Simulation summary

Formula, Symmetry, Case, Method, Remark, Result
Si0.5Ge0.5(100)-(2×1):H (one H per dimer atom), -, "etch step (*GeH)(*Si)2Si(OH) + H2O(g) + H2O(g) → (*GeH)(*Si)Si(OH)2 + *SiH + H2O(g) (H2O breaking the Si-Si back bond, with a second H2O as the proton's relay), initial d(Si–O) = 1.66 Å, d(Si–Si) = 2.35 and 2.36 Å, d(Si–Ge) = 2.47 Å at the reacting Si, 2.36 Å bond cleaved, 1.22 nm² supercell", r²SCAN+rVV10, one random arrangement of the alloy, "ΔZPE‡ (relative to the adsorbed state) -0.13 eV; ZPE correction to the transition-state energy relative to the separated reactants 0.07 eV; ΔE_ZPE (coadsorption of both molecules, before reaction) 0.20 eV; zero-point energy correction to the reaction energy from separated reactants to separated products 0.02 eV"
SiMe2(NMe2)2 adsorbed on bare wurtzite ZnO(10-10), -, "molecular adsorbate, areal density 0.75 nm⁻²", r²SCAN+rVV10, not checked against measurements, binding energy to the surface (negative if bound) -2.15 eV
a-GaZnO (Ga:Zn = 2:1), -, "O atom (bonded to 2 Ga and 1 Zn; 3.89 Å from the defect) at interstitial H (charge -1; as a hydroxyl; nearest metals Ga at 2.5 Å, Ga at 2.7 Å, Ga at 3.1 Å, Ga at 3.3 Å and Ga at 3.3 Å)", r²SCAN, such values missed their lab check; a learned potential made the glass; metals trap two of the electrons; includes a lasting rearrangement of the glass, ¹⁷O quadrupolar coupling constant C_Q 5.14 MHz; EFG asymmetry parameter η 0.65
gaseous GeH2(iBu), -, name: dihydrido(isobutyl)germanium, G0W0@ωB97X-D3(BJ)//ωB97X-D3(BJ), not checked against measurements, "ionization energy of occupied level 13, counted from the highest, degenerate levels grouped 17.0 eV; ionization energy of occupied level 14, counted from the highest, degenerate levels grouped 17.6 eV; ionization energy of occupied level 15, counted from the highest, degenerate levels grouped 18.9 eV; ionization energy of occupied level 16, counted from the highest, degenerate levels grouped 22.3 eV; ionization energy of occupied level 17, counted from the highest, degenerate levels grouped 25.5 eV"
YAG garnet, -, point defect P_Y, HSE06, -, "shortest P–O bond length, q = -2 1.80 Å; displacement of P from the lattice site in charge state -2 1.01 Å"
a-GaZnO (Ga:Zn = 1:1), -, "Zn atom (bonded to 4 O and 1 H; to 4 O without the defect; 1.99 Å from the defect) at interstitial H (charge -1; as H on metal; nearest metals Zn at 1.6 Å, Zn at 2.0 Å, Zn at 3.2 Å, Ga at 3.2 Å and Zn at 3.5 Å)", LAK on r²SCAN geometries, such values missed their lab check; a learned potential made the glass; usually not the lowest form at this charge, ⁶⁷Zn quadrupolar coupling constant C_Q 25.6 MHz
bare Mo(110), -, "band of the C-C stretch of CH bonded to two C and Ru (mixed with the bend of CH bonded to two C and Ru; the higher in wavenumber of 2 such; 2 modes per cell) at the reacting site after the step RuCp2 → Ru(C5H5)* + C5H5*, 1.1 nm² cell", PBEsol, the product may have lower forms, average length of the bonds undergoing the stretching vibration 1.427 Å
"amorphous multicomponent oxide with In, Ga and Zn cations in a mole ratio of 1:2:1", -, nearest metal to an H on metal at an O vacancy holding one H (charge +1), HSE06 ΔSCF on r²SCAN geometries, not checked against measurements; a learned potential made the glass; some sites include a lasting rearrangement of the glass, 1-standard-deviation spread of the Ga 2p XPS chemical shift over the 18 sites at which that atom is gallium 0.21 eV; 1-standard-deviation spread of the Zn 2p XPS chemical shift over the 4 sites at which that atom is zinc 0.36 eV
titanium disilicide, "Cmcm, #63", "Mo diffusion via vacancies, Ti-site substitution plus Ti vacancy, a < c < b cell convention", optB86b-vdW on r²SCAN geometries, not checked against measurements, "Eb(solute–vacancy), with Eb > 0 for attraction 0.22 eV"
bare Cu(111), -, "C atom (bonded to 2 H, C and Si) of intact adsorbed (3-aminopropyl)triethoxysilane, coverage 0.67 per nm²", RPBE ΔSCF on r²SCAN+rVV10 geometries, not checked against measurements, "core-level C 1s binding-energy shift (relative to C bonded to 2 H, C and Si in gaseous APTES, after adding the adsorbate-free surface's work function) -0.37 eV"
monoclinic hafnia, "P2_1/c, #14", "V_Hf–V_O complex, O sublattice position coordinated by 3 Hf atoms, mean separation 2.08 Å, total spin magnetization 1 μB (charge state +1), 0 μB (charge state 0)", DD-r²SCAN, "the host also self-traps holes; such barriers missed their lab check, and real ones can be far lower", "Marcus hole-capture barrier, q = 0 0.00 eV"
"Co(CO)4 adsorbed on the H-precovered (12.8 nm⁻²), Co/Si-terminated CoSi(100) surface", -, 1.17 nm² of surface per periodic cell, RPBE//rev-vdW-DF2, "the same calculation in rev-vdW-DF2 missed its lab check on clean surfaces; the layer rearranges into a higher form than its reference, and a lower one may exist; it may split as it lands", ΔE_ads (negative for stable adsorption) 0.11 eV